First-principles data

monoclinic zirconium oxide, pair made of substitutional fluorine on the oxygen site and substitutional chlorine on the oxygen site (F(O)–Cl(O)), q = +1, S = 1/2, 3-fold and 3-fold coordinated O sites with mean Zr–O distances of 2.09 and 2.09 Å, approximate C1 symmetry
functional: r2SCAN on HSE06 geometries
total spin population on the Cl atoms: 0.02 electrons
total spin population on the F atoms: 0.03 electrons
total spin population on the O atoms: 0.24 electrons
total spin population on the Zr atoms: 0.70 electrons